Calculated properties

LaYCu2O4 (lanthanum yttrium copper oxide) (space group P-3m1), 1 + 1 superlattice
functional: SevenNet-l3i5 (machine-learned potential)
Hill shear modulus: 26.72 GPa
isotropic Young's modulus in the Voigt–Reuss–Hill (VRH) scheme: 74.00 GPa
maximum zone-centre vibrational frequency of the computational cell: 714.6 cm⁻¹
Voigt-Reuss-Hill Poisson ratio ν_VRH: 0.385

BaCd2O3 (space group P-3m1)
functional: MACE-MPA-0 (machine-learned potential)
Hill shear modulus: 27.95 GPa
isotropic Young's modulus in the Voigt–Reuss–Hill (VRH) scheme: 76.42 GPa
C11: 140.5 GPa
C12: 86.68 GPa
C13: 66.27 GPa
C33: 143.3 GPa

TiWMo2Si8 (titanium tungsten molybdenum silicide) (space group Pmmm)
functional: PET-OMat-S (machine-learned potential)
Hill shear modulus: 147.3 GPa
isotropic Young's modulus in the Voigt–Reuss–Hill (VRH) scheme: 349.4 GPa
Voigt-Reuss-Hill Poisson ratio ν_VRH: 0.186
vL (polycrystal): 7.642 km/s
vt (polycrystal): 4.747 km/s
ΘD (elastic): 650.7 K

CdHg5Se2Te4 (space group Cm)
functional: PBEsol
Hill shear modulus: 14.02 GPa
isotropic Young's modulus in the Voigt–Reuss–Hill (VRH) scheme: 38.07 GPa
Voigt-Reuss-Hill Poisson ratio ν_VRH: 0.357
vL (polycrystal): 2.882 km/s
vt (polycrystal): 1.358 km/s
ΘD (elastic): 142.6 K

Pb6SnS7 (lead tin sulfide) (space group R-3m)
functional: PET-MAD-S 1.6 (machine-learned potential)
Hill shear modulus: 27.45 GPa
isotropic Young's modulus in the Voigt–Reuss–Hill (VRH) scheme: 70.77 GPa
C11: 91.15 GPa
C12: 32.05 GPa
C13: 44.72 GPa
C33: 77.99 GPa

VMo2P3 (space group R32)
functional: PET-OMAD-S (machine-learned potential)
Hill shear modulus: 121.9 GPa
isotropic Young's modulus in the Voigt–Reuss–Hill (VRH) scheme: 305.3 GPa
maximum zone-centre vibrational frequency of the computational cell: 419.3 cm⁻¹
E_mix (ref. MoP and VP, both P-6m2): -12.71 meV/atom
Voigt-Reuss-Hill Poisson ratio ν_VRH: 0.253
vL (polycrystal): 7.366 km/s

MgCd2SeTe2 (space group P3m1)
functional: PET-OMAD-S (machine-learned potential)
Hill shear modulus: 13.08 GPa
isotropic Young's modulus in the Voigt–Reuss–Hill (VRH) scheme: 35.41 GPa
C11: 62.92 GPa
C12: 32.42 GPa
C13: 27.39 GPa
C33: 63.90 GPa

SrGa2O4 (strontium gallate) (space group Fd-3m)
functional: MACE-MPA-0 (machine-learned potential)
Hill shear modulus: 28.90 GPa
isotropic Young's modulus in the Voigt–Reuss–Hill (VRH) scheme: 80.38 GPa
C11: 133.1 GPa
C12: 117.2 GPa
C44: 63.09 GPa
Voigt-Reuss-Hill Poisson ratio ν_VRH: 0.391

Sr-Al-Zn-Ga compound SrAl2Zn2Ga2 (space group R-3m)
functional: PET-OMat-S (machine-learned potential)
Hill shear modulus: 15.05 GPa
isotropic Young's modulus in the Voigt–Reuss–Hill (VRH) scheme: 40.44 GPa
C11: 77.68 GPa
C12: 48.52 GPa
C13: 18.17 GPa
C33: 69.80 GPa

CuAgZnSiSe4 (space group I-4)
functional: PBEsol
Hill shear modulus: 23.15 GPa
isotropic Young's modulus in the Voigt–Reuss–Hill (VRH) scheme: 62.32 GPa
maximum zone-centre vibrational frequency of the computational cell: 391.8 cm⁻¹
E_mix (ref. Cu2ZnSiSe4 and Ag2ZnSiSe4, both I-42m): 6.596 meV/atom
Voigt-Reuss-Hill Poisson ratio ν_VRH: 0.346
vL (polycrystal): 4.247 km/s

Zn3SiGe2P6 (space group C2)
functional: B3LYP
Hill shear modulus: 54.26 GPa
isotropic Young's modulus in the Voigt–Reuss–Hill (VRH) scheme: 131.6 GPa
maximum zone-centre vibrational frequency of the computational cell: 456.9 cm⁻¹
E_mix (ref. ZnGeP2 and ZnSiP2, both P-4m2): -0.474 meV/atom
Voigt-Reuss-Hill Poisson ratio ν_VRH: 0.212
vL (polycrystal): 6.297 km/s

CaCl2 (calcium chloride) (space group Fm-3m)
functional: PBEsol
Hill shear modulus: 14.92 GPa
isotropic Young's modulus in the Voigt–Reuss–Hill (VRH) scheme: 40.18 GPa
relative energy E_rel (reference: Pnnm structure): 22.68 meV/atom
Voigt-Reuss-Hill Poisson ratio ν_VRH: 0.347
vL (polycrystal): 5.012 km/s